Task: estimate the r2SCAN meta-GGA result for the (100) face of B20 RhGe [P2_13, #198].
Answer: surface energy 1.3 J/m2

Q: What does r2SCAN meta-GGA give for the (211) face of cubic Lu3Sb5O12 [I-43m, #217]?
A: The surface energy is 0.9 J/m2.